r²SCAN+rVV10 run on trimethylsilylated α-cristobalite SiO2(101) (2.4 OSiMe3/nm², 2.4 OH/nm²), C atom (in CH2O2; bonded to H and 2 O, and to C of the surface) of reacted HCOOH (turned into C2H5O2 (with CH3 from the slab, on Si)), θ = 0.61 nm⁻² (remark: one of several forms of this termination; other products may be lower) finished: r(C-H) = 1.10 Å, min. C-O bond distance = 1.40 Å, d_max(C–O) = 1.44 Å, adsorbate–surface C–C bond length = 1.51 Å, vertical position with respect to the top non-H surface atom prior to adsorption = -0.7 Å
HSE06 on r²SCAN geometries run on amorphous InGaZnO4 of low density (5.24 g/cm³), Ga atom (neighbours O at 1.82, 1.84 and 1.87 Å; H at 1.61 Å; nearest metal Ga at 3.04 Å; 1.61 Å from the defect) at an O vacancy holding two H (charge 0; as two H on metals; the missing O was bonded to 2 In and 1 Ga; nearest metals Ga at 1.8 Å, In at 2.3 Å, In at 2.4 Å, Ga at 3.2 Å and Ga at 3.4 Å) (remark: such values missed their lab check; a learned potential made the glass) finished: gallium-71 quadrupolar coupling C_Q = 12.7 MHz, EFG asymmetry parameter η = 0.26